DFT results

At the HSE06 level, Mn2CrSiS6 in R3 (remark: doubtful: it includes the strain energy of another functional's geometry) shows an E_f of -0.7 eV atom⁻¹.
According to r2SCAN+D3(BJ), Hf2ZrNbS8 in P3m1 (at 4 GPa) has a density of states N(E) averaged over approximately E_F ± 0.4 eV of 0.218 states/eV per atom.
At the PBEsol level, VMnFeAl in F-43m shows a second-order elastic constant C12 of 151.6 GPa, a second-order elastic constant C44 of 139.3 GPa, a maximum spin magnetic moment on a single atom of 0.804 μB, a VRH Poisson's ratio of 0.263, a longitudinal acoustic velocity (polycrystalline average) of 7.608 km/s and a polycrystalline transverse sound velocity of 4.316 km/s.
At the PBEsol level, MgPd3Cu2 in P-3m1 (under biaxial strain of +4.5% in the (10-10) plane) shows an E_strain of 35.41 meV per atom and an average in-plane stress (tensile positive) of 8.627 GPa.
At the r2SCAN+rVV10 level, C8H9NOS in P-1 shows a computed bandgap of 3.7 eV.
According to OFR2, Sr5LaN4 in C2/m (under biaxial strain of -0.5% in the (100) plane) (remark: doubtful: the average over energy may be far from the value at the Fermi level itself, and can even change the other way) has a density of states N(E) averaged over approximately E_F ± 0.2 eV of 0.332 states/eV per atom.
According to HSE06, Pb2La2ZnW2O12 in R-3 has a volume per atom of 13 A^3/atom.
At the PBEsol level, CrCo4Rh2Pd in P-4m2 (remark: doubtful) shows an E_f of 0.1 eV atom⁻¹.
At the r2SCAN level, CrTi2HfN4 in R3m (at 2 GPa) shows a net magnetization of 0.3 μB per atom.
At the r2SCAN level, Ge3SSe5 in P31m (constrained to the Pt3SSe5 lattice) shows a density of states N(E) averaged over approximately E_F ± 0.2 eV of 0.220 states/eV per atom.
According to PET-MAD-S 1.6 (machine-learned potential), AgGa2S3Cl in Cm (remark: without LO-TO splitting) has a highest phonon wavenumber at q = 0 (without LO–TO splitting) of 367 cm^-1.
According to PBEsol, TiRhCoPb in F-43m (remark: not the ground state) has a computed bandgap of 0.0 eV.
According to HLE17, CdHgSeTe in P4/nmm has a computed bandgap of 0.0 eV.
According to HSE06, Sc2TaCo2 in Cmmm has a volume per atom of 17 A^3/atom.
According to r2SCAN, Co4PtRh3 in R3m (under 10 GPa pressure) has a relative volume change of -4.142 %.
According to LDA, PtBiSn6 in R-3 has a density of states N(E) averaged over approximately E_F ± 0.2 eV of 0.477 states/eV per atom.
According to WC, PtBiS in P2_13 has an E_f of -0.4 eV atom⁻¹.
At the r2SCAN level, TaP in I4_1md ((100) in-plane biaxial strain of +3%, no out-of-plane cell relaxation) shows an average distance from each atom to its closest neighbor of 2.576 Å, a distance from phosphorus to the closest atom in its first coordination shell of 2.572 Å and a largest P–ligand distance in the first coordination shell of 2.591 Å.
At the r2SCAN level, Y4Au3Zn in P4/mmm (under biaxial strain of -3% in the (001) plane) shows a density of states N(E) averaged over approximately E_F ± 0.2 eV of 0.582 states/eV per atom and an average in-plane stress (tensile positive) of -3.870 GPa.
According to MACE-MPA-0 (machine-learned potential), Sn3Pb in I-42d has a volume per atom of 30 A^3/atom.
At the mTASK level, CoSe2 in C2/m (under 9 GPa pressure) shows a density of states N(E) averaged over approximately E_F ± 0.2 eV of 0.234 states/eV per atom.
At the LDA level, YAlSi2 in P-3m1 shows a B_0 of 92 GPa.
According to PBEsol, NbMoWPt2Si6 in P1 (ordered, space group P1, 100% unlike pairs) has an E_f of -0.4 eV atom⁻¹.
According to r2SCAN, Mg3YLu2Ir2Au in Amm2 has a density of states N(E) averaged over approximately E_F ± 0.2 eV of 0.533 states/eV per atom.
At the r2SCAN level, Ba2SnO2Se2 in P2_1/m shows a strong optical absorption onset E_onset at 10 μm⁻¹ of 2.992 eV, a reflectance (589 nm) of 18.26 %, a 589 nm refractive index of 2.493, a k (589 nm) of 0.004, a 193 nm refractive index of 1.992 and a k (193 nm) of 1.512.
According to SG4, LiAgCrO4 in I-4 (+3.6% [001] uniaxial strain) has a strong optical absorption onset E_onset at 10 μm⁻¹ of 1.902 eV, a reflectance (589 nm) of 30.73 %, a 589 nm refractive index of 3.143, a k (589 nm) of 0.992, a 193 nm refractive index of 1.753 and a k (193 nm) of 0.957.
At the SevenNet-0 (machine-learned potential) level, CuAl2PSe2 in I-4m2 shows an isotropic shear modulus μ (Hill approximation) of 24.12 GPa, a Young's modulus (Voigt–Reuss–Hill average) of 64.86 GPa, a second-order elastic constant C11 of 104.8 GPa, a second-order elastic constant C12 of 38.56 GPa, a second-order elastic constant C13 of 59.83 GPa and a second-order elastic constant C33 of 103.8 GPa.
According to AM05, NiPd3InSb in P3m1 has a density of states N(E) averaged over approximately E_F ± 0.2 eV of 0.582 states/eV per atom.
According to r2SCAN, CoNiPt6 in I4/mmm has a net magnetization of 0.7 μB per atom.
At the MACE-MPA-0 (machine-learned potential) level, MnCo4Pd4 in I4/mmm shows a volume per atom of 14 A^3/atom.
According to HSE06, ordered BaPd2As1.5Sb0.5 in P-4m2 has a computed bandgap of 0.0 eV.
At the PBEsol level, CaCoRuGe2 in C2 shows an E_f of -0.5 eV atom⁻¹.